Simulation summary

hybrid DFT (HSE06) predicts that Ni7Au in Fm-3m (remark: doubtful: the cells may be in different spin or electronic states, so their differences needn't come from the stated change) has a lowest Γ-point phonon frequency excluding acoustic modes (imaginary reported as negative) of 108.7 cm-1.
DFT (r2SCAN) gives rhombohedral Cl2FrK in R-3m a CBM effective mass of 0.41 m_0.